With r2SCAN, we obtain for C on O's site next to Si on Zr's site in monoclinic ZrO2 (P21/c) (in its lowest form at each charge) (remark: the supercell may bias an open shell's anisotropy; not checked against measurements) a change in formation energy per unit tensile biaxial strain in the (001) plane for charge state +3 with the Fermi level at the valence band maximum of -35 meV/% and a dE_f/dε (uniaxial stress ∥ [100], tensile ε > 0, q = +3, E_F = E_VBM) of -12 meV/%.

With transition-state theory with Eckart tunneling on PW6B95-D3(BJ)//ωB97X-D3(BJ), we obtain for the gas-phase conversion of Ga(CH₃)I₂ to GaI₃ via protonolysis by HI with release of CH₄ (remark: the same calculation in ωB97M-V missed its lab check on rates) a log₁₀ of the rate coefficient in cm³ molecule⁻¹ s⁻¹ at 100 °C in the high-pressure limit of -20.8, a log₁₀ of the rate coefficient in cm³ molecule⁻¹ s⁻¹ at 200 °C in the high-pressure limit of -19.4, a log₁₀ of the rate coefficient in cm³ molecule⁻¹ s⁻¹ at 300 °C in the high-pressure limit of -18.5 and a log₁₀ of the rate coefficient in cm³ molecule⁻¹ s⁻¹ at 400 °C in the high-pressure limit of -17.8.

Calculations on the Au–Cr complex (Au_Si–Crᵢ) in elemental silicon (charge 0, spin 3/2, about C3v symmetry, nucleus: Si with 3 Si at 2.35 to 2.36 Å, 1 Au at 2.50 Å and 1 Cr at 2.69 Å, 2.69 Å from the atom with the most spin, mean of 3 alike) with HSE06 (remark: may be spin-contaminated; sensitive to the k-mesh; the isotropic part lacks core polarization) yield an eigenvalue of A(²⁹Si) closest to zero of 38.9 MHz, a middle principal silicon-29 HFC value by magnitude of 41.6 MHz and a largest-magnitude principal value of the ²⁹Si hyperfine tensor of 62.7 MHz.

With r²SCAN+rVV10 with PBEsol's Born charges and ε∞, we obtain for rutile TiO₂ with 2 Ti replaced by La and 1 oxygen vacancy in a supercell of 16 formula units (lowest-energy ordering found, stress-free lattice, symmetry P1, ideal rutile axes chosen so that a ≤ b, single domain, mechanically clamped response at 0 K) (remark: this method missed its lab check; the rutile cell is partly reconstructed; the rutile cell can't hold a distortion that may lower it; another form of the cell is lower in this method; the field probably drives it into or near another form; the cell is polar, so this may be a frozen ferroelectric's response; undoped rutile TiO2 comes out much too soft) a large-signal permittivity along c over ±1 MV/cm of 125, a ΔP_c at 1 MV/cm (E ∥ c, softer sense) of 15.62 μC/cm2 and a stored energy density W at E = 1 MV/cm (E ∥ c, softer sense) of 9.30 J/cm³.

With HSE06, we obtain for a near-interface Si dangling bond with three O neighbours in SiO₂/Si(001) (model 4) (3.3 Å into the amorphous SiO2 from interface 1, total charge +1, reaction: Si-H + H on an anion → bare Si + H2) (remark: one path at one site in one model; this method missed its lab check) an activation barrier in the forward direction of 1.04 eV, an E_a,rev of 0.23 eV and a ΔE_rxn of 0.81 eV.

Calculations on an ordered monolayer of the phosphonic acid C6H7O3P (R-PO(OH)2 → RPO3* + H2, R = phenyl) on bare NiAl(110) (3.46 molecules per nm², 2 per cell) with rev-vdW-DF2 (remark: this kind of calculation missed its lab check; such changes were mostly too negative; the molecules pull a cation off the surface, and may etch it) yield an overlayer-induced change in work function ΔW of -1.85 eV.

With r²SCAN ΔSCF on r²SCAN+rVV10 geometries, we obtain for a Cl atom (bonded to Cl, and to O of the surface) of intact adsorbed Cl2 on (0001) face of wurtzite-structure ZnO after hydroxylation, carrying 5.6 OH bridges per nm² (coverage 0.92 × 10¹⁴ cm⁻²) (remark: its lab check passed, but had no case like this; the slab has an unscreened polarization field; partly dissociated, with a bond stretched by over 18%; the slab's own field lowers the top's lines by roughly 0.2 eV against the substrate's; at best metastable, as a reacted form is lower; a bond of the surface opens; less sure, as electrons probably drifted into a level that the hole pulls down) an E_B(Cl 2p3/2) (adsorbate-free surface E_vac = 0, calibrated to one experimental line) of 203.59 eV.

With r²SCAN+rVV10, we obtain for polar orthorhombic (Pca21) Hf0.5Zr0.5O2 with Zn on 3.12% of the cation sites and compensating vacancies on 1.56% of the O sites ((111) film at +2% biaxial strain, one quasi-random Zr16Hf15ZnO63 cell) a density of 7.878 g/cm³ and an effective frequency of the polar phonons of 281 cm^-1.

Calculations on the Mg monomer at an A step (square microfacet) on Os(0001) with RPBE yield a total-energy difference, adatom at the base of the step minus adatom on the terrace of -0.896 eV.

With LAK on r²SCAN geometries, we obtain for an O atom (bonded to 3 In at 2.04 to 2.15 Å) (the higher in coupling of 2 such) in a-InGaO (In:Ga = 3:1) (quenched sample no. 6, free of defects) (remark: such values missed their lab check; a learned potential made the glass) a ¹⁷O QCC (C_Q) of 5.35 MHz.

Calculations on interstitial H in amorphous In-Ga-Zn-O with an In:Ga:Zn atomic ratio of 1:2:1 (171-atom cell, configuration 3) with HISS + transition-state theory with r²SCAN prefactors (remark: a learned potential made the glass; the activation energy is too high, to judge by measurements) yield a log₁₀ D_q (cm² s⁻¹), q = +1, at 100 °C of -17.2, a log₁₀ D_q (cm² s⁻¹), q = +1, at 200 °C of -13.9, a log₁₀ D_q (cm² s⁻¹), q = +1, at 300 °C of -11.7 and a log₁₀ D_q (cm² s⁻¹), q = +1, at 400 °C of -10.1.

Calculations on the aqueous cleavage of the Si-As bond of SiF3-AsH2 (a cluster model of arsenic-doped silicon) by HF (associative pathway, 3 additional explicit waters, etchant concentration 1 mol/L) with r²SCAN-D4/SMD//B3LYP-D4 (remark: this method missed its lab check; a structure keeps a stray imaginary mode) yield a ΔG(separated reactants → product complex) at 25 °C of -73.0 kJ/mol.

With rev-vdW-DF2, we obtain for the reaction SiH2Cl2* → SiHCl2* + H* on Ni-terminated δ-Ni2Si(100) (axes b < a < c) precovered with 13.4 Si per nm² (1.05 nm² cell) (remark: this method missed its lab check on clean surfaces' barriers; the surface itself rearranges) an intrinsic activation energy of the surface step, from the adsorbed reactant of 0.55 eV, a reverse activation energy relative to the separately adsorbed products of 1.89 eV and an E_TS − E(gas-phase reactant) of 0.12 eV.

With r2SCAN, we obtain for an O atom (bonded to 2 In and 2 Ga; 3.68 Å from the defect) at interstitial H (charge -1; as a hydroxyl; nearest metals Ga at 2.4 Å, Ga at 2.5 Å, Ga at 2.7 Å, Ga at 2.8 Å and In at 3.2 Å) in a-InGaO (In:Ga = 1:2) (remark: such values missed their lab check; a learned potential made the glass; it may ionize in a larger cell; metals trap two of the electrons, and in HSE06 such forms are almost never as stable as charge +1; the sign means little, as η is near 1) a ¹⁷O QCC (C_Q) of 3.67 MHz and a quadrupolar asymmetry parameter η_Q of 0.94.

With PBEsol, we obtain for the band of the scissor of NH2 bonded to N and Ru (one mode per cell) at the reacting site after the step O-Ru(EtCp)* + N2H4 → O-Ru(NHNH2)* + EtCpH (earlier: Ru(EtCp)(dmpd) binds at O-H and loses dmpd as Hdmpd; dmpd = 2,4-dimethylpentadienyl) on α-cristobalite SiO₂(101) surface with 4.9 single silanol groups per nm² (cell area 1.6 nm²) (remark: not checked against measurements; the product may have lower forms) a surface-normal component of the infrared intensity per cell of 1.6 km/mol.

With transition-state theory on RPBE-D3(0) on r²SCAN+rVV10 geometries, we obtain for one F atom on an unsupported h-BN monolayer with a 21.8° misorientation tilt boundary of five- and seven-membered rings bearing N–N bonds (relaxed defect asymmetric between its two sides, one designated the upper) (remark: not checked against measurements; bonds of the sheet break open; the atom probably desorbs more easily than it passes; rough, by a factor of ten or more; no tunnelling) a log10 of the penetration rate constant in s⁻¹ from the landing site when arriving from above, 25 °C of -55.5 and a log10 of the penetration rate constant in s⁻¹ from the landing site when arriving from above, 400 °C of -17.6.

Calculations on the gas-phase oxidative addition Ru(CH2CHCHCH2)(CO)2 + CH4 → RuH(CH2CHCHCH2)(CH3)(CO)2 with PW6B95-D3(BJ)//ωB97X-D3(BJ) (remark: the same calculation in ωB97M-V missed its lab check on activation energies) yield a singlet TS enthalpy at 298 K with respect to the isolated reactants (step 1 of 2) of 40.4 kJ/mol.

With ωB97M-V/SMD//B3LYP-D4 with no outer waters, we obtain for aqueous complex formation ([Co(C₂H₃O₂)(H₂O)₅]^2+ + C₂H₃O₂^- = [Co(C₂H₃O₂)₂(H₂O)₄]^+ + H₂O) (ligand, in any protonation state: acetate) (remark: this method missed its lab check; the method's mean absolute error on like measurements is 9.3 log units) a log10 of the association constant at 25 °C of 13.6 and a Δ_rG° at 25 °C of -77.6 kJ/mol.

With HSE06, we obtain for Ir incorporated on the Ga sublattice in gallium mononitride (ground-state structure at each charge state q) (remark: not checked against measurements) a variation in defect formation energy with Fermi level at the top of the valence band, charge state +2, isotropic volume change of -1.5% of 92 meV, a variation in defect formation energy with Fermi level at the top of the valence band, charge state +2, isotropic volume change of +1.5% of -89 meV, a formation enthalpy change of the defect in charge state +2 with -2% equibiaxial strain in the (001) plane, Fermi energy at the valence-band edge of 346 meV, a formation enthalpy change of the defect in charge state +2 with +2% equibiaxial strain in the (001) plane, Fermi energy at the valence-band edge of -69 meV, a strain-induced shift in formation energy for the lowest-energy defect orientation, uniaxial stress along [100], -1% strain, q = +2, E_F = E_VBM of 132 meV and a strain-induced shift in formation energy for the lowest-energy defect orientation, uniaxial stress along [100], +1% strain, q = +2, E_F = E_VBM of 14 meV.

With PBEsol ΔSCF on r²SCAN+rVV10 geometries, we obtain for a C atom (in C8H24N4Ta; bonded to 3 H and N; one of 8 alike) of the adsorbed product of the step N-H* + Ta(NMe2)5 → N-Ta(NMe2)4* + HNMe2 on fully NH-covered TiN(111), with NH on the N sites that continue the bulk lattice (coverage 1.08 × 10¹⁴ cm⁻²) (remark: not checked against measurements; an idealized termination; the product may have lower forms; the hole is probably overscreened in this small cell) a C 1s XPS chemical shift vs. C bonded to 3 H and N in gas-phase Ta[N(CH3)2]5 (adsorbate-free surface work function added) of -1.96 eV.

With HSE06 on r²SCAN geometries, we obtain for the F-43m phase of ZnSe with Cu-for-Zn substitution at 6.25% of the Zn positions (doping level 1.4×10²¹ cm⁻³) (periodic dopants in the neutral charge state, lattice vectors of the r2SCAN-relaxed undoped host, spin-orbit effects omitted) (remark: not checked against measurements) a depth of the Fermi level below the VBM of 0.115 eV and an E_CBM − E_F of 2.317 eV.

With LAK on r²SCAN geometries, we obtain for an O atom (bonded to 2 In and 1 Ga at 1.85 to 2.10 Å) in amorphous In-Ga-Zn oxide (In:Ga:Zn = 3:2:1) (defect-free, quenched sample 4) (remark: such values missed their lab check; a learned potential made the glass) a ¹⁷O QCC (C_Q) of 5.31 MHz.

With harmonic transition-state theory on r²SCAN+rVV10//rev-vdW-DF2, we obtain for Al(C₂H₅)₂* + ZrCl₄* → Al(C₂H₅)₂Cl* + ZrCl₃* on the Al-terminated (110) surface of D0₂₃ ZrAl₃ (remark: the same calculation in rev-vdW-DF2 missed its lab check on barriers; a reactant or product has no intact minimum) a lg(k_rev/s⁻¹) at 300 °C, site-normalised, unit coverages of 10.9.

Calculations on the oxidation of the Ge–Si bond in GeH(OH)₂-SiH₃ (a cluster model of SiGe) by aqueous H₂O₂ in the presence of F⁻ (+3 explicit H2O, [preassociated etchant] = 1 M, stepwise oxidation) with r²SCAN-D4/SMD//B3LYP-D4 (remark: this method missed its lab check; ωB97M-V's barriers for Ge and SiGe are far above those from measured etch rates) yield a largest free energy barrier at 25 °C measured from the reactants or any preceding minimum of 59.5 kJ/mol and a per-bond log10 TST rate (rate in s⁻¹) for 1 M preassociated etchant at T = 25 °C of 2.4.